{"formula": "Ga2TlNaTe4", "sg": "P4/mcc, No. 124", "xc": "r2SCAN", "shear modulus [GPa]": 13, "modulus of elasticity [GPa]": 34}
{"formula": "InBeKSiS4", "sg": "C2, No. 5", "xc": "r²SCAN with independent particles and HSE06's gap, at long wavelengths", "long-wavelength birefringence in the independent-particle approximation": 0.108, "independent-particle refractive index in the long-wavelength limit": 2.22}
{"formula": "MgCdGe2P4", "sg": "I-4", "xc": "r2SCAN", "density ρ [g/cc]": 3.79, "signed distance to the hull of all other phases (positive above) [meV atom⁻¹]": 0, "cohesive energy per atom [eV/atom]": 3.30}
{"formula": "Zn3Cu5Pt", "sg": "Imm2, No. 44", "xc": "phonons alone in r²SCAN, at 300 K", "r2SCAN electron mean free path at 300 K [nm]": 13.5}
{"formula": "Ca2HfTaO6", "sg": "P21/c", "xc": "r2SCAN", "spin polarization P of the electric current (P < 0 for minority spin) [%]": 0.00, "minimum plasma frequency over all directions [eV]": 0.79, "maximum plasma frequency over all directions [eV]": 1.09, "resistivity scaling figure of merit ρ0 × λ [10⁻¹⁶ Ω m²]": 102.7, "ρ0λ along the optimal transport axis [10⁻¹⁶ Ω m²]": 79.6, "worst-axis ρλ product [10⁻¹⁶ Ω m²]": 174.0}
{"formula": "Cs4Te2Se3S", "sg": "Pm, No. 6", "xc": "r²SCAN+rVV10", "maximum acousto-optic figure of merit M2 for longitudinal waves [10⁻¹⁵ s³/kg]": 2059.96, "maximum Brillouin figure of merit n⁷p²/(ρv) [10⁻⁹ m² s/kg]": 2836.7, "pressure derivative of the average refractive index (dn/dP) [10⁻³ per GPa]": 104.08, "maximum stress-optic coefficient [per TPa]": 305.8}
{"formula": "Sn2As3", "sg": "R-3m, No. 166", "xc": "r²SCAN, from the Fermi surface", "mean plasma energy ħω_p from r²SCAN [eV]": 7.49}
{"formula": "Dy2H4S", "sg": "R-3m, No. 166", "xc": "r²SCAN+rVV10", "heat of formation [eV/atom]": -1.24}
{"formula": "NiGdO2", "sg": "C2/m, No. 12", "case": "(1 0 0) surface", "xc": "r²SCAN+U", "valence band maximum below the vacuum level [eV]": 3.42}
{"formula": "ReMoO6", "sg": "Fm-3m, No. 225", "xc": "r²SCAN+U", "mean atomic volume [Å³/atom]": 13.4}
{"formula": "Ga2Ni4Hf4SbAs", "sg": "I-42m, No. 121", "xc": "r2SCAN", "bulk modulus B0 [GPa]": 147}
{"formula": "AlCu4Si", "sg": "P3m1, No. 156", "xc": "r2SCAN", "mean atomic volume [Å³/atom]": 12.1}
{"formula": "ZrSe2S", "sg": "P2_1/m, No. 11", "xc": "vdW-DF-cx", "heat of formation [eV/atom]": -1.20}
{"formula": "Bi2O3", "sg": "Fd-3m", "xc": "r²SCAN, of the electrons alone, at long wavelengths", "birefringence Δn": 0.000, "refractive index n": 2.214, "experiment": "Bi2O3 (monoclinic, P21/c): refractive index 2.45 (at 589 nm, only one index listed)"}
{"formula": "Sc4MnNi3O12", "sg": "P-1, No. 2", "xc": "r²SCAN+U", "total magnetic moment per atom [Bohr magnetons per atom]": 0.35}
{"formula": "SiO2", "sg": "I-42d", "xc": "r2SCAN", "density ρ [g/cc]": 2.37, "signed distance to the hull of all other phases (positive above) [meV atom⁻¹]": 26, "experiment": "SiO2 (amorphous, fused quartz): density 2200 kg/m³ (298 K)"}